DFT results

According to r2SCAN+rVV10, melt-quenched amorphous Te-Si-Sb (21 at.% Si and 15 at.% Sb, balance Te) (remark: a learned potential made the glass; this method failed its lab check; its conductivities tend to be low) has an Allen–Feldman κ at 100 K of 0.111 W/m·K, an Allen–Feldman κ at 150 K of 0.115 W/m·K, an Allen–Feldman κ at 200 K of 0.117 W/m·K, an Allen–Feldman κ at 250 K of 0.118 W/m·K, an Allen–Feldman κ at 400 K of 0.120 W/m·K and an Allen–Feldman κ at 500 K of 0.120 W/m·K.